Computed values

According to DFT-r2SCAN, Br at a vacancy trap on the Si sublattice of cubic Mo₃Si (space group Pm3̄n) (Br next to 12 Mo) has a q_Bader(Br) of -0.76 e and a Br Bader volume of 16.8 Å^3.